Calculated properties

Q: What does r2SCAN+rVV10//rev-vdW-DF2 give for the conversion of surface-bound N$_{2}$H$_{4}$ to surface-bound NH$_{2}$NH and one H adatom on Ru(0001) with acac preadsorbed at an areal density of 2.5 nm⁻² (1.59 nm² cell, acac: acetylacetonate) (remark: the same calculation in rev-vdW-DF2 missed its lab check on clean surfaces' barriers; the barrier may be too high, as the path starts above the reactants' lowest state; any barrier to entering the layer is left out)?
A: The transition-state energy referenced to the vapor-phase reactant is -1.12 eV.

Q: What does optB88-vdW//rev-vdW-DF2 give for N$_{2}$H$_{4}$* → NH$_{2}$NH* + H* on Mo(110) precovered with 3.6 Br/nm² (A = 1.12 nm²) (remark: the same calculation in rev-vdW-DF2 missed its lab check on clean surfaces' barriers; any barrier to entering the layer is left out)?
A: The transition-state energy referenced to the vapor-phase reactant is -1.08 eV.